* antipolar orthorhombic (Pbca) HfO2 with Ce on 6.25% of the cation sites, clamped to the polar phase's (001) plane at -2% biaxial strain, in its own lowest orientation, one quasi-random Hf30Ce2O64 cell: r2SCAN+rVV10 effective coordination of Ce atoms 6.8, average length of bonds to Ce 2.260 Å, effective coordination of Hf atoms 6.8, average length of bonds to Hf 2.136 Å, effective coordination of O atoms 3.4, average length of bonds to O 2.140 Å